DFT results

formula; space group; theory; 450 nm reflectance [%]; 550 nm reflectance [%]; 633 nm reflectance [%]; 650 nm reflectance [%]
Zr4IrCu; Cmmm; DFT (r2SCAN); 58; 61; 60; 60
hexagonal Hf₃CoCu₂Al₃; P6̄2m; DFT (r2SCAN); 50; 49; 55; 56